| Formula | Symmetry | Functional | Interband ε2 (3 eV) | Interband ε2 (5 eV) |
|---|---|---|---|---|
| Ga8PdSc2 | P4/mmm | r2SCAN | 16 | 7.4 |
| PdAs4 | P21/c | r2SCAN | 17 | 12 |